DFT results

Q: What does r²SCAN give for orthorhombic AgRh₅Sc₆ in Immm?
A: The mean Bader charge (Sc) is 1.57 e, the mean Bader charge (Rh) is -1.66 e and the mean Bader charge (Ag) is -1.11 e.

Task: estimate the r²SCAN result for rhombohedral SnRh₂La in R-3m.
Answer: mean Bader charge (La) 1.52 e, mean Bader charge (Rh) -0.86 e and mean Bader charge (Sn) 0.19 e

Task: estimate the r²SCAN result for orthorhombic gadolinium tantalate in Cmc2₁.
Answer: mean Bader charge (Gd) 2.23 e, mean Bader charge (Ta) 3.03 e and mean Bader charge (O) -1.31 e

Task: estimate the r2SCAN+U+rVV10 result for CuS2O6F2 in P-1.
Answer: mean Bader charge (Cu) 1.43 e, mean Bader charge (S) 4.10 e, mean Bader charge (O) -1.36 e and mean Bader charge (F) -0.72 e